First-principles data

formula  symmetry  system  functional  remark  result  experiment
In2BiSbS2  Cm  under uniaxial strain of -2% in the [010] direction  r²SCAN+D3(BJ)  without LO-TO splitting  highest zone-center phonon frequency 280 cm⁻¹  -
PdNi2Sn  P4/mmm  -  HSE06  -  elastic constant C33 235.5 GPa; elastic constant C44 92.50 GPa; Poisson's ratio (Hill average) 0.315; longitudinal speed of sound in a polycrystal 5.112 km/s; transverse speed of sound in a polycrystal 2.655 km/s; elastic Debye temperature 369.5 K  -
MgZrRh  P4/nmm  -  r²SCAN  -  resistivity times mean free path, ρλ (along c) 25.17 10⁻¹⁶ Ω m²  -
SrMgSe2  R3m  at the lattice parameters of CaMgSe2  HSE06  -  computed smallest direct gap 3.330 eV  -
Rb2BaThSe4  P2/m  -  r²SCAN  doubtful  hole mass (harmonic mean over directions) 0.769 m_e  -
Nb3CrMo4  P4/mmm  -  PET-OMat-S (machine-learned potential)  -  elastic constant C44 50.55 GPa; Poisson's ratio (Hill average) 0.361; longitudinal speed of sound in a polycrystal 5.838 km/s; transverse speed of sound in a polycrystal 2.722 km/s; elastic Debye temperature 360.9 K  -
Ga2BAs3  I-4m2  +3% biaxial strain in the (001) plane, other dimensions held  MS-PBEl  -  energy relative to the unstrained cell 19.90 meV/atom; mean in-plane stress, positive in tension 4.866 GPa  -
MnS2  P-3m1  -  LDA  -  density of states within about 0.2 eV of the Fermi level 0.778 states/eV per atom; mean Fermi velocity 3.100 10⁵ m/s; spin polarisation near the Fermi level -21.55 %; largest spin moment on one atom 2.114 μB  MnS2 (Pa-3): ordered moment 5 μB (for Mn, 4.2 K)
MnPdO4  P-1  -  r²SCAN  -  net magnetic moment 0.00 μB per atom  -
Zr4As3PTe2Se2  P1  -  r²SCAN  -  density 6.635 g/cm³; mean distance to the nearest neighbour 2.722 Å; lattice constant a 6.452 Å; lattice constant b 6.453 Å; lattice constant c 7.372 Å; mean distance from As to its 6 nearest neighbours 2.781 Å  -
NaYSSe  R3m  -  r²SCAN  -  hole mass (harmonic mean over directions) 0.573 m_e  -
Cd3STe2  Imm2  -  r²SCAN  -  lowest optical phonon at the zone centre (negative if imaginary) 36.48 cm⁻¹  -
TiCu2Pt2  I4/mmm  -  rev-vdW-DF2  -  density of states within about 0.2 eV of the Fermi level 0.688 states/eV per atom  -
TaRuCo  P63/mmc  +3% uniaxial strain along [0001], other dimensions held  r²SCAN  without LO-TO splitting  highest zone-center phonon frequency 251 cm⁻¹  -
KCuO  Cmcm  -  N12  -  mean electron effective mass 1.52 electron masses  -
ordered Rb0.2Cs0.8F  C2/m  -  r²SCAN  -  mean electron effective mass 0.43 electron masses  -